First-principles data

Compound; Symmetry; System; Method; Remark; Isotropic ¹⁷⁷Hf hyperfine coupling a [MHz]; Axial ¹⁷⁷Hf hyperfine coupling b (A∥ = a + 2b) [MHz]
HfO2; Pca2_1; F incorporated on the O sublattice adjacent to Al incorporated on the Hf sublattice, charge -1, spin 1/2, on the O site with 3 Hf at a mean 2.10 Å, about C1 symmetry, nucleus: Hf with 7 O at 2.06 to 2.27 Å, 3.46 Å from the atom with the most spin; HSE06; "hardly checked against measurements for such a metal; this charge is never the stable one; the electron may be partly the host's own; the orbital term is left out, and may be large; the isotropic part lacks core polarization"; -9.34; 1.77